aqueous conversion of [Ag(CN)(H2O)2] (distorted T-shaped, singlet, ligand bound by 1 C) to [Ag(CN)(H2O)] (linear, singlet, ligand bound by 1 C), balanced by liquid water; ligand, in any protonation state: cyanide by LC-ωPBE-D3(BJ)/SMD//B3LYP-D4 with no outer waters (remark: not checked against measurements) -> standard Gibbs free energy change at 25 °C -7.8 kJ/mol
aqueous conversion of [In(CH3N5)(OH)(H2O)4]²⁺ (octahedral, singlet, ligand bound by 1 ring N, protonated at ring N) to [In(CH3N5)(OH)(H2O)5]²⁺ (pentagonal bipyramidal, singlet, ligand bound by 1 ring N, protonated at ring N), balanced by liquid water; ligand, in any protonation state: 5-aminotetrazolate by PBE0-D3(BJ)/SMD//B3LYP-D4 with no outer waters (remark: not checked against measurements) -> standard Gibbs free energy change at 25 °C 27.5 kJ/mol
the aqueous conversion of [GeF3(OH)(H2O)2] (octahedral, singlet) to [GeF3(OH)(H2O)] (trigonal bipyramidal, singlet), balanced by liquid water by r2SCAN-D4/SMD//B3LYP-D4 with no outer waters (remark: not checked against measurements) -> standard Gibbs free energy change at 25 °C 7.0 kJ/mol
aqueous conversion of [Mg(HO2)(OH)(H2O)3] (trigonal bipyramidal, singlet, ligand bound by 1 O, protonated at O) to [Mg(H2O2)(OH)2(H2O)2] (trigonal bipyramidal, singlet, ligand bound by 1 OH, protonated at O and coordinated O), balanced by liquid water; ligand, in any protonation state: peroxide by PBE0-D3(BJ)/SMD//B3LYP-D4 with no outer waters (remark: not checked against measurements) -> standard Gibbs free energy change at 25 °C -1.1 kJ/mol
aqueous conversion of [Sn(C6H5N3)(OH)(H2O)2]⁺ (seesaw, singlet, ligand bound by 1 ring N, protonated at ring N) to [Sn(C6H5N3)(OH)(H2O)]⁺ (trigonal pyramidal, singlet, ligand bound by 1 ring N, protonated at ring N), balanced by liquid water; ligand, in any protonation state: benzotriazole by ωB97M-V/SMD//B3LYP-D4 with 12 explicit outer waters and a learned potential's vibrations (remark: not checked against measurements; unsure by about 10 kJ/mol) -> standard Gibbs free energy change at 25 °C 9.0 kJ/mol
aqueous conversion of [Sr(NH3)(H2O)8]²⁺ (tricapped trigonal prismatic, singlet) to [Sr(NH3)(H2O)7]²⁺ (square antiprismatic, singlet), atom balance closed with H2O(liq) by PBE0-D3(BJ)/SMD//B3LYP-D4 with no outer waters (remark: not checked against measurements) -> standard Gibbs free energy change at 25 °C -10.9 kJ/mol
aqueous conversion of [Al(C4H4O4)(H2O)5]⁺ (octahedral, singlet, ligand bound by 1 carboxyl O) to [Al(C4H4O4)(H2O)4]⁺ (octahedral, singlet, ligand bound by 2 carboxyl O), balanced by liquid water; ligand, in any protonation state: succinate by PBE0-D3(BJ)/SMD//B3LYP-D4 with no outer waters (remark: not checked against measurements) -> standard Gibbs free energy change at 25 °C 8.4 kJ/mol
aqueous conversion of [In(C6H12NO4)(H2O)3]²⁺ (capped octahedral, singlet, ligand bound by 2 alcohol OH, 1 amine N and 1 carboxyl O, protonated at coordinated alcohol O ×2) to [In(C6H12NO4)(H2O)4]²⁺ (capped trigonal prismatic, singlet, ligand bound by 1 alcohol OH, 1 amine N and 1 carboxyl O, protonated at alcohol O and coordinated alcohol O), balanced by liquid water; ligand, in any protonation state: bicinate by ωB97M-V/SMD//B3LYP-D4 with no outer waters (remark: not checked against measurements) -> standard Gibbs free energy change at 25 °C 34.2 kJ/mol
the aqueous conversion of [Ga(CH3N5)2(OH)2(H2O)2]⁺ (octahedral, singlet, ligand bound by 2 ring N, protonated at ring N ×2) to [Ga(CH3N5)2(OH)2]⁺ (tetrahedral, singlet, ligand bound by 2 ring N, protonated at ring N ×2), balanced by liquid water; ligand, in any protonation state: 5-aminotetrazolate by ωB97M-V/SMD//B3LYP-D4 with no outer waters (remark: not checked against measurements) -> standard Gibbs free energy change at 25 °C -3.9 kJ/mol
aqueous conversion of [Cu(NH2OH)2(H2O)]⁺ (T-shaped, singlet, ligand bound by 2 amine N, protonated at O on N ×2) to [Cu(NH2OH)2(H2O)2]⁺ (seesaw, singlet, ligand bound by 2 amine N, protonated at O on N ×2), balanced by liquid water; ligand, in any protonation state: hydroxylamine by LC-ωPBE-D3(BJ)/SMD//B3LYP-D4 with no outer waters (remark: not checked against measurements) -> standard Gibbs free energy change at 25 °C 21.6 kJ/mol
aqueous conversion of [CoCl(H2O)5]²⁺ (octahedral, singlet) to [CoCl(H2O)5]²⁺ (octahedral, quintet) by ωB97M-V/SMD//B3LYP-D4 with no outer waters (remark: not checked against measurements) -> standard Gibbs free energy change at 25 °C 34.2 kJ/mol
aqueous conversion of [Ga(HP2O7)(OH)(H2O)3]⁻ (octahedral, singlet, ligand bound by 2 phosphoryl O, protonated at phosphoryl O) to [Ga(HP2O7)(OH)(H2O)2]⁻ (trigonal bipyramidal, singlet, ligand bound by 2 phosphoryl O, protonated at phosphoryl O), balanced by liquid water; ligand, in any protonation state: pyrophosphate by LC-ωPBE-D3(BJ)/SMD//B3LYP-D4 with no outer waters (remark: not checked against measurements) -> standard Gibbs free energy change at 25 °C 1.6 kJ/mol
aqueous conversion of [La(C4H4O6)(H2O)7]⁺ (capped square antiprismatic, singlet, ligand bound by 2 carboxyl O, protonated at alcohol O ×2) to [La(C4H4O6)(H2O)6]⁺ (tricapped trigonal prismatic, singlet, ligand bound by 2 alcohol OH and 1 carboxyl O, protonated at coordinated alcohol O ×2), balanced by liquid water; ligand, in any protonation state: L-tartrate by r2SCAN-D4/SMD//B3LYP-D4 with no outer waters (remark: not checked against measurements) -> standard Gibbs free energy change at 25 °C 3.7 kJ/mol
the aqueous conversion of [In(C6H12NO4)(H2O)3]²⁺ (capped octahedral, singlet, ligand bound by 2 alcohol OH, 1 amine N and 1 carboxyl O, protonated at coordinated alcohol O ×2) to [In(C6H12NO4)(H2O)2]²⁺ (octahedral, singlet, ligand bound by 2 alcohol OH, 1 amine N and 1 carboxyl O, protonated at coordinated alcohol O ×2), balanced by liquid water; ligand, in any protonation state: bicinate by LC-ωPBE-D3(BJ)/SMD//B3LYP-D4 with no outer waters (remark: not checked against measurements) -> standard Gibbs free energy change at 25 °C 7.1 kJ/mol
aqueous conversion of [In(NO3)2(H2O)4]⁺ (octahedral, singlet, ligand bound by 2 O) to [In(NO3)2(H2O)3]⁺ (pentagonal bipyramidal, singlet, ligand bound by 4 O), balanced by liquid water; ligand, in any protonation state: nitrate by LC-ωPBE-D3(BJ)/SMD//B3LYP-D4 with no outer waters (remark: not checked against measurements) -> standard Gibbs free energy change at 25 °C -7.8 kJ/mol
aqueous conversion of [Ni(NH3)3(H2O)3]²⁺ (octahedral, triplet) to [Ni(NH3)3(H2O)2]²⁺ (square pyramidal, triplet), atom balance closed with H2O(liq) by LC-ωPBE-D3(BJ)/SMD//B3LYP-D4 with no outer waters (remark: not checked against measurements) -> standard Gibbs free energy change at 25 °C 15.8 kJ/mol